Task: estimate the r2SCAN meta-GGA result for a neutral yttrium vacancy defect (next to 4 Sc and 8 Y) in MgY₂Sc [P4mm] (32-atom cell, from the pure elements).
Answer: defect formation energy 2.3 eV

Q: What does EAM (force field) give for the (1 0 0) face of Ta₃W₂Mo₃ [Immm] (4.8 Å film)?
A: The surface energy σ is 2.6 J/m2.

Task: estimate the HSE06 hybrid DFT result for Ag₄Hf₂S₄TeSe [Cm].
Answer: calculated density 6.373 g/cc, average nearest-neighbor distance 2.496 Å, length of lattice vector a 19.83 Å, lattice parameter b 3.907 Å, lattice parameter c 7.561 Å and conventional unit cell angle β 92.14 °

Q: What does HSEsol give for the (1 0 0) face of ZrVSe₄ [P2₁] (11.1 Å film) (remark: doubtful: it includes the strain energy of another functional's geometry)?
A: The surface energy σ is 0.2 J/m2.

Task: estimate the MACE-MPA-0 (machine-learned potential) result for Hf₃TiCr₂Ir₂ [I4mm].
Answer: atomic volume 16 Å3/atom

Q: What does r²SCAN+D3(BJ)-ATM give for gold substituting for silver (next to 8 Ag, 2 In and 2 Sb) in Ag₆InSb [P4/mmm] (1 in 24)?
A: The DOS near EF (about ±0.4 eV) is 0.256 states/eV per atom.

Q: What does r²SCAN+rVV10 give for germanium substituting for antimony (site 6 of 6) in InAl₅Sb₆ [Pm] (1 in 12) (remark: doubtful: it includes the strain energy of another functional's geometry)?
A: The substitution energy E_sub is 1.0 eV.

Q: What does HSE06 hybrid DFT give for ordered Ba₀.₂Sr₀.₈O [C2/m]?
A: The length of lattice vector a is 12.28 Å, the lattice parameter b is 3.693 Å, the lattice parameter c is 9.081 Å, the calculated density is 5.264 g/cc, the average nearest-neighbor distance is 2.549 Å and the conventional unit cell angle β is 119.5 °.